First-principles data

DFT-HSE06 predicts that LiAgCl2 (Fd-3m) has a calculated E_g (direct) of 4.12 eV.